Simulation summary

We ran LAK on r²SCAN geometries on a Ga atom (bonded to 4 O; 3.36 Å from the defect) at an O vacancy holding one H (charge +1; as H on metal; the missing O was bonded to 1 In and 2 Ga; nearest metals Ga at 2.1 Å, Ga at 2.5 Å, In at 3.1 Å, Ga at 3.2 Å and Ga at 3.6 Å) in amorphous indium gallium oxide with an atomic In:Ga ratio of 2:1 (remark: such values missed their lab check; a learned potential made the glass; the sign means little, as η is near 1) and found that its quadrupole coupling C_Q of ⁷¹Ga is 17.2 MHz. When gaseous i-C3F7OCH3 (name: heptafluoroisopropyl methyl ether) is calculated with ωB97M-V without VV10//ωB97X-D3(BJ), the dipole moment is 2.51 D and the mean static electronic polarizability is 9.13 Å³. We ran harmonic transition-state theory on r²SCAN+rVV10//rev-vdW-DF2 on the reaction Si(CH3)2(OCH(CH2N(CH3)2)(CH3))* → dmap* + Si(CH3)2* on Cu(111) (dmap: 1-dimethylamino-2-propoxide) (remark: the same calculation in rev-vdW-DF2 missed its lab check on barriers) and found that its log10 of the forward rate constant in s⁻¹ (200 °C) is 1.7, its log10 of the forward rate constant in s⁻¹ (300 °C) is 3.7, its log10 of the forward rate constant in s⁻¹ (400 °C) is 5.2 and its log10 of the backward rate constant in s⁻¹ (300 °C, per site at unit coverages) is 7.7. When a kink on the close-packed B-type step (triangular microfacet) on the (111) surface of Ir (space group Fm-3m, no. 225) (using the kinked (13 15 7) surface without reconstruction, kink separation 9.5 Å, terraces of width 7.8 Å) is calculated with r²SCAN+rVV10 on rescaled PBEsol geometries (remark: this method missed its lab check; not converged with the slab's thickness or the k-mesh), the kink formation energy is 352 meV, the mean distance between thermal kinks (estimated at 25 °C for independent kinks) is 120000 nm, the mean distance between thermal kinks (estimated at 200 °C for independent kinks) is 760 nm and the mean distance between thermal kinks (estimated at 400 °C for independent kinks) is 59 nm. We ran HISS on P on Hf's site in monoclinic HfO2 (space group P21/c) (net spin 0 μB at charge +1 and 1 μB at charge 0, in a metastable form at charge +1) (remark: one charge is never the lowest (negative U); one vibration describes it poorly; from an extrapolated curve; such values missed their lab check) and found that its Huang Rhys factor (charge 0, from the geometry of charge +1) is 110. When an O atom (bonded to 1 In and 3 Zn; 2.73 Å from the defect) at an O vacancy holding one H (charge +1; as H on metal; the missing O was bonded to 1 In and 3 Zn; nearest metals Zn at 1.9 Å, Zn at 1.9 Å, Zn at 2.3 Å, In at 2.4 Å and Ga at 3.6 Å) in amorphous InGaZnO4 (cooled at 270 K/ps) is calculated with DFT-r2SCAN (remark: not checked against measurements; a learned potential made the glass; without the cell's charged background, about 0.2 eV higher per unit of positive charge; with the core hole its sign may differ), the initial-state O 1s binding-energy shift (relative to its element's mean in the defect-free film) is 0.74 eV and the initial-state O 1s binding-energy shift (relative to the same atom without the defect) is 0.51 eV. We ran r²SCAN+rVV10//rev-vdW-DF2 on cyclo-[CCHCHCHCH] on Si-terminated CoSi2(111) (remark: the same calculation in rev-vdW-DF2 missed its lab check) and found that its formation energy (against CH4(g) and H2(g)) is 6.26 eV. We ran r²SCAN on HSE06 geometries on the complex formed by an arsenic dopant on a silicon site and a carbon monovacancy in 4H-SiC (4H polytype, charge +2, spin 1/2, on the hexagonal site of C and the hexagonal site of Si, about C3v symmetry, nucleus: Si with 4 C at 1.88 to 1.91 Å, 6.16 Å from the atom with the most spin, mean of 3 alike) and found that its net spin on the atom (in its Voronoi cell) is 0.008 electrons. We ran ωB97M-V//ωB97X-D3(BJ) on the gas-phase dissociation Hf(CH2Ph)Cl3⁺ (rearranged) → HfCl3 + CH2Ph⁺ (remark: not checked against measurements) and found that its dissociation energy at 0 K is 2.61 eV. We ran r²SCAN with HSE06 band edges on the carbon interstitial in tetragonal perovskite BaTiO3 (under the most favourable growth conditions for the dopant, Δμ_C = 0 eV relative to the elemental phase) (remark: the perfect host is probably unstable at 0 K; a lower state may be missing; not checked against measurements) and found that its formation energy with Fermi level at valence band top (charge -2) is 11.42 eV and its formation energy with Fermi level in mid gap is 1.12 eV. We ran transition-state theory on ωB97M-V//r²SCAN+rVV10 on the reaction O-H* + PH2(tBu) → O-PH(tBu)* + H2 (PH2(tBu) = (tert-butyl)phosphine) on methylated amorphous SiO2 (a model of SiOCH), with 2.8 Si-CH3 and 1.4 OH per nm² (1.45 nm² cell, gas at 10 Pa) (remark: r2SCAN+rVV10 missed its lab check on sticking probabilities; one patch of a glass that a learned potential made; the slab may have a lower form; with estimated vibrations) and found that its Arrhenius activation energy of the reaction from the adsorbed state (250 °C) is 2.98 eV, its log10 of the rate constant of the reaction from the adsorbed state in s⁻¹ (250 °C) is -17.5, its log10 of the reverse rate constant in s⁻¹ (250 °C) is -12.4 and its log10 of the reaction probability per collision (250 °C) is -28.8. We ran rev-vdW-DF2 on r²SCAN+rVV10 geometries on Ga on free-standing graphene with a 21.8° tilt GB (5-7 defects) (remark: the same calculation in r2SCAN+rVV10 missed its lab check) and found that its binding energy (at its deepest site, against the free atom, positive if bound) is 1.64 eV, its energy relative to the free atom (at the transition state for passing through) is 5.64 eV, its energy relative to an adatom on the pristine sheet (at its deepest site) is -0.63 eV and its energy relative to an adatom on the pristine sheet (at the transition state for passing through) is 6.65 eV. When gaseous W(PF3)⁻ (doublet, anion of: (trifluorophosphine)tungsten) is calculated with r²SCAN-D4//ωB97X-D3(BJ) (remark: a ground state's spin is unsure), the electronic energy of the quartet relative to the doublet is 0.02 eV. When the aqueous equilibrium [Ti(OH)4(H2O)2] + C3H7NO3 ⇌ [Ti(C3H6NO3)(OH)3(H2O)] + 2 H2O (ligand, in any protonation state: L-serinate) is calculated with DLPNO-CCSD(T)/CBS//B3LYP-D4 plus ωB97M-V/SMD solvation with no outer waters (remark: not checked against measurements, and ωB97M-V/SMD's mean absolute error on binding constants is 8.1 log units), the log10 of the equilibrium constant at 25 °C is 9.3. When the reaction O-Zr(NMe2)3* + O3 → O-Zr(NMe2)2(NMeCH2-OOOH)* (oxidant's insertion; following O-H* + Zr(NMe2)4 → O-Zr(NMe2)3* + HNMe2; the grafted Zr is bonded to two O of the surface) on hydroxylated m-ZrO2(-111) (4.5 bridging OH nm⁻²) (A = 1.33 nm² per surface cell) is calculated with HSE06-D3(BJ)//r²SCAN+rVV10 (remark: not checked against measurements; an electron probably moves on adsorption; the surface has already gained unpaired spins), the adsorption energy before reaction (negative if bound) is -1.40 eV. When the gas-phase reaction AlH2(OiPr) → AlH(OiPr) + H is calculated with a collision-limit estimate on PBE0-D3(BJ) (remark: not checked against measurements), the log10 of an upper bound on the high-pressure rate constant in s⁻¹ (200 °C) is -20.0, the log10 of an upper bound on the high-pressure rate constant in s⁻¹ (300 °C) is -13.6 and the log10 of an upper bound on the high-pressure rate constant in s⁻¹ (400 °C) is -9.0. We ran ωB97M-V//ωB97X-D3(BJ) on the reaction TiOI⁺(g) → TiI(g) + O⁺(g) (remark: not checked against measurements; unsure, as CCSD(T) disagrees) and found that its dissociation energy at 0 K is 12.61 eV. We ran PBE0-D3(BJ) on r²SCAN+rVV10 geometries on the reaction Si-H + H2 → Si-H + H2 of one molecule with one Si-H bond in hydrogenated a-SiCN containing 39 atom % H (Si36N22C28H54 supercell) (cleavage of one 1.48 Å bond chosen for a low-lying transition state, between an attacked Si bonded to 1 H and 3 C and a leaving H bonded to 1 Si) (remark: barely checked against measurements; the glass is a bond-switching model; other bonds change too; probably about 0.2 eV too low, to judge by coupled cluster on molecules; the highest of 2 saddles) and found that its transition-state energy (relative to the free gas and the empty glass) is 1.69 eV and its activation barrier (from the molecule's lowest state beside the bond) is 1.55 eV. We ran PBEsol on rescaled r²SCAN geometries on an unsupported 1.07-nm-thick nanosheet with (0001) faces, made of Ru (space group P6_3/mmc, no. 194) (5 atomic layers thick, top surface covered by an ordered oxygen overlayer at 7.9 atoms nm⁻², T = 300 K, current ∥ [11-20]) (remark: not checked against measurements) and found that its ballistic conductance per width (Fermi level shifted by -0.2 eV) is 16.9 G₀/nm, its ballistic conductance per width (Fermi level shifted by -0.1 eV) is 16.6 G₀/nm, its ballistic conductance per width (Fermi level shifted by +0.1 eV) is 18.8 G₀/nm and its ballistic conductance per width (Fermi level shifted by +0.2 eV) is 19.1 G₀/nm. We ran CCSD(T)//ωB97X-D3(BJ) on the gas-phase dissociative electron attachment e⁻ + SnMeI3 → SnI3 + CH3⁻ (remark: not checked against measurements) and found that its thermochemical threshold energy at 0 K is 2.59 eV. We ran r²SCAN with HSE06 band edges on a lithium dopant on an aluminum site in AlAs (μ_i = μ_i(pure element) for every species) (remark: not checked against measurements) and found that its formation energy with Fermi level in mid gap is 1.54 eV and its most stable charge with Fermi level in mid gap is -2 e. When Li on Ca's site in CaF2 (space group Fm-3m) is calculated with DD-RSH-CAM (remark: this method missed its lab check on levels), the emission width at 300 K (electron capture at charge 0) is 1.20 eV. When a lithium dopant on an aluminum site in sapphire (Al2O3) (ground-state configuration in each charge state) is calculated with HSEsol (remark: not checked against measurements), the lowest principal value of the elastic dipole (positive if it expands the crystal) (charge 0) is -2.9 eV, the middle principal value of the elastic dipole (positive if it expands the crystal) (charge 0) is 7.3 eV and the highest principal value of the elastic dipole (positive if it expands the crystal) (charge 0) is 13.3 eV. We ran rev-vdW-DF2 on the decomposition of surface-bound CH3CH2OH to surface-bound CH3CH2O and H on Mo(110) with 5.3 coadsorbed Br atoms per nm² (in-plane cell area 1.12 nm²) (remark: this method missed its lab check on clean surfaces' barriers; the layer rearranges into a higher form than its reference, and a lower one may exist; any barrier to entering the layer is left out) and found that its energy of the transition state relative to the gas-phase reactant is -0.26 eV. We ran DD-r²SCAN on the zirconium interstitial in Si (total spin moment of 3 μB in the +1 charge state and 2 μB in the 0 charge state) (remark: the spin is unsure; such barriers missed their lab check, and real ones can be far lower) and found that its Marcus capture barrier (electron capture at charge +1) is 0.30 eV and its classical capture barrier from the configuration-coordinate curves (hole capture at charge 0) is 2.30 eV. We ran r²SCAN+rVV10 on pseudomorphic Rh on Cu(100) (2 monolayers) and found that its work function is 5.42 eV, its shortest distance from the first layer to substrate Cu is 2.64 Å, its Bader charge per atom of the first layer is -0.06 e, its magnitude of the top layer's Hirshfeld spin moment per atom is 0.00 μB and its top layer's d-band centre relative to the Fermi level is -2.06 eV. We ran r²SCAN+rVV10//rev-vdW-DF2 on the AlFI adsorbate on the Al/Co-terminated CoAl(110) facet (remark: the same calculation in rev-vdW-DF2 missed its lab check; a bond is so stretched that an adsorbate may be little more than its pieces; some starts fell apart, so it may be short-lived; the slab's lower magnetic state isn't used) and found that its formation energy (against Al(s), HF(g), HI(g) and H2(g)) is -5.16 eV. When the N–Mg pair (neutral atoms, isolated) (state: lowest found, energy reference: free atoms) is calculated with scalar-relativistic PBE0 (remark: not checked against measurements), the interaction energy (1.3 Å apart) is 6.780 eV, the interaction energy (1.4 Å apart) is 3.780 eV, the interaction energy (1.5 Å apart) is 1.810 eV, the interaction energy (1.6 Å apart) is 0.631 eV, the interaction energy (1.8 Å apart) is -0.448 eV and the interaction energy (2 Å apart) is -0.856 eV. We ran RPBE//r²SCAN+rVV10 on the reaction GeH4 → GeH3* + H* (dissociative adsorption) on bare W(110) (1.13 nm² cell) (remark: not checked against measurements; other bonds change too) and found that its reaction energy (from the separated reactants to the product) is -3.46 eV. We ran HSE06 (partly with r²SCAN force constants) + T-matrix and Boltzmann transport on the hydrogen interstitial in c-BN (net charge +1 per defect, number density 1 x 10^20/cm^3, scattering by free charge carriers excluded) (remark: the same calculation in r2SCAN missed its lab check on dopants that give free carriers; the defect's scattering is probably a little low; from a small supercell, whose images affect the defect strongly; rough, as an atom is too loosely held to be harmonic) and found that its lattice thermal conductivity at 200 K is 793 W/(m K), its lattice thermal conductivity at 400 K is 409 W/(m K) and its lattice thermal conductivity at 600 K is 333 W/(m K). When NaAlSi (space group P4/nmm, no. 129) (after r2SCAN structural relaxation) is calculated with PBEsol + Boltzmann transport with a constant relaxation time (remark: the same calculation in r2SCAN missed its lab check on Hall coefficients for a constant mean free path; a component's sign depends on the scattering that is assumed; so anisotropic that a polycrystal's value can lie far from the mean), the ordinary weak-field Hall coefficient at 295 K (negative if electron-like) (field along a) is 48.0 ×10⁻¹⁰ m³/C, the ordinary weak-field Hall coefficient at 295 K (negative if electron-like) (field along c) is -9.91 ×10⁻¹⁰ m³/C and the ordinary weak-field Hall coefficient at 295 K (negative if electron-like) (averaged over directions) is 28.7 ×10⁻¹⁰ m³/C. We ran DFT-r2SCAN on the L12 Al3Sc(111) / 4 atomic planes of rock-salt TiN(001) / L12 Al3Sc(111) junction (bottom layer first, surface-cell ratio 3:10:3, strain ≤ 2.3%, close-packed directions parallel, both leads aligned) (remark: an idealized interface) and found that its interlayer spacing (between the lower Al3Sc and the TiN) is 2.56 Å, its shortest Al-N distance (between the lower Al3Sc and the TiN) is 2.08 Å, its shortest Al-Ti distance (between the lower Al3Sc and the TiN) is 2.81 Å, its shortest Sc-N distance (between the lower Al3Sc and the TiN) is 2.35 Å and its shortest Sc-Ti distance (between the lower Al3Sc and the TiN) is 3.02 Å.